Calculated properties

At the r²SCAN level, In migration by the vacancy mechanism in Ta2AlC (P63/mmc) (on Al's site, paired with a vacancy of Al) shows a m_In at the TS of 0 μB, a V_rel (saddle point) of 6.0 Å³, a closest In-Ta contact in the saddle-point configuration of 2.83 Å and a closest In-Al contact in the saddle-point configuration of 2.99 Å. According to r²SCAN, In replacing Si (InSi) in pentatitanium trisilicide (P6_3/mcm) has a magnetic moment on the In atom of 0 μB, a V_rel of 9.9 Å³, a closest In-Ti contact of 2.67 Å and a closest In-Si contact of 2.99 Å.